First-principles data

Q: What does RPBE//rev-vdW-DF2 give for the reaction SiH3N(CH3)2* → N(CH3)2* + SiH3* on Si-terminated IrSi(011) (axes b < a < c) precovered with 19.1 Ir per nm² (1.57 nm² cell) (remark: only an estimate, as no saddle converged; a reactant or product has no intact minimum; the clean surface's value is doubtful; further bonds break past the saddle)?
A: The coverage-induced shift of the transition-state energy from its clean-surface value, both relative to the gas phase is -0.10 eV.

Task: estimate the r²SCAN+rVV10//rev-vdW-DF2 result for atomic I adsorbed on Al-terminated θ-CuAl2(001) precovered with 6.8 I per nm² (1.46 nm² cell) (remark: the same calculation in rev-vdW-DF2 missed its lab check on clean surfaces; the surface itself rearranges).
Answer: energy of adsorption (negative = exothermic) -1.51 eV and ΔE_ads relative to the clean surface (positive = weaker adsorption) 1.47 eV

Task: estimate the HSE06 ΔSCF on r²SCAN+rVV10 geometries result for a surface Al atom (bonded to 3 N, and to O of the adsorbate; level with the adsorbate-free surface's top heavy atom; Al-N 1.83 to 1.94 Å, Al-adsorbate O 1.90 Å) beside intact adsorbed CoCp(CO)2 on bare AlN(10-10) (coverage 1.08 per nm²) (remark: its lab check passed, but had no case like this).
Answer: XPS chemical shift of Al 2p3/2 from the substrate component 1.40 eV

Task: estimate the HISS result for aluminum substituting for carbon (AlC) in 4H-carborundum (on the hexagonal site of C, net spin 1 μB at charge 0 and 0 μB at charge -1, in a metastable form at charge -1) (remark: the same atoms are lower as another defect; this method missed its lab check).
Answer: transition level ε(-/0) measured from the VBM 2.13 eV and transition level ε(-/0) measured down from the CBM 1.55 eV
Experiment gives SiC (4H, P63mc) a defect level above the valence band of 0.2 eV (for Al, acceptor) and a defect level above the valence band of 0.24 eV (for Al, acceptor, activation energy, approximate).

Q: What does PBEsol ΔSCF on r²SCAN+rVV10 geometries give for a C atom (in C6H17HfN2O; bonded to 2 H, N and C; one of 2 alike) of the adsorbed product of the step O-Hf(NEtMe)3* + H2O → O-Hf(NEtMe)2(OH)* + HNEtMe (earlier: Hf(NEtMe)4 binds at O-H and loses NEtMe as HNEtMe) on monoclinic ZrO2(001) hydroxylated to 7.5 bridged OH groups/nm² (coverage 0.93 per nm²) (remark: not checked against measurements; the product may have lower forms)?
A: The C 1s core-level shift with respect to C bound to 2 H, N and C in gaseous TEMAH is -0.62 eV.

Task: estimate the RPBE on rescaled r²SCAN geometries result for Cl trapped at a vacancy of N in NbN (space group P-6m2) (Cl next to 6 Nb and 8 N) (remark: not checked against measurements; the small cell strains the interstitial, raising its energy).
Answer: binding energy of interstitial chlorine to the vacancy excluding ZPE (positive for attraction) 7.55 eV and zero-point-corrected vacancy binding energy E_bind of interstitial Cl (ZPE from r2SCAN, positive when binding is favorable) 7.55 eV

Task: estimate the r2SCAN result for an H atom (of a hydroxyl; nearest O at 0.967 and 2.08 Å; its O has Zn at 2.00 Å (which has 3 O), In at 2.08 Å (6 O)) at interstitial H (charge -1; as a hydroxyl; nearest metals Zn at 2.5 Å, In at 2.5 Å, Zn at 2.5 Å, In at 2.6 Å and Zn at 2.6 Å) in amorphous InGaZnO4 generated with a cooling rate of 3 K/ps (remark: such values missed their lab check, which had only other elements; a learned potential made the glass; it may ionize in a larger cell; metals trap two of the electrons, and in HSE06 such forms are almost never as stable as charge +1; includes a lasting rearrangement of the glass).
Answer: ²H C_Q 0.288 MHz and η_Q 0.08

Q: What does r²SCAN on r²SCAN+rVV10 geometries give for the adsorbed product of the step O-Zr(NMe2)3* + H2O → O-Zr(NMe2)2(OH)* + HNMe2 (earlier: Zr(NMe2)4 binds at O-H and loses NMe2 as HNMe2) on a-Ta2O5 with OH coverage of 4.7 nm⁻² (coverage 0.79 per nm²) (remark: one small patch, and a learned potential made the glass; the surface is metastable, as it has a lower form; one NMe2 had taken a further hydrogen beforehand, which the equation doesn't show; the product may have lower forms)?
A: The adsorption-induced vacuum level shift ΔE_vac (relative to the surface without adsorbate) is -0.25 eV.